Calculated properties

At the r2SCAN+rVV10 level, a shorted FeCAP made of (001)-oriented Pca21 ZrO2 and (111)-oriented, nitrogen-terminated ZrN electrodes (8 cation planes thick, rock-salt ZrN strained to fit the film, single domain, polarization counted from cubic fluorite, planes counted from the interface that the polarization points away from) (remark: not checked against measurements; the electrode is strained by up to 6.2%; an electrode reconstructed; an interface reacted) shows an average Bader charge of the cations in cation plane 1 of 2.61 e, an average Bader charge of the cations in cation plane 2 of 2.68 e, an average Bader charge of the cations in cation plane 3 of 2.68 e, an average Bader charge of the cations in cation plane 4 of 2.68 e, an average Bader charge of the cations in cation plane 5 of 2.68 e and an average Bader charge of the cations in cation plane 6 of 2.68 e.